In experiments on SiB3 (Imma), the density is 2.52 g/cm³ (orthorhombic). Within DFT (r2SCAN), beta-triboron silicide is found to have an energy above the hull (EAH) of 0.0 meV per atom, an atomization energy per atom of 5.85 eV/atom and a mass per unit volume of 2.47 g/cc.
Within DFT (r2SCAN), tetragonal VCu2AgSe4 (P-42m, tetragonal) (at 600 K) is found to have an upper cut-off frequency enclosing 50% of the integrated spectral thermal conductivity κ(ω) of 25 1/cm and an upper cut-off frequency enclosing 90% of the integrated spectral thermal conductivity κ(ω) of 58 1/cm.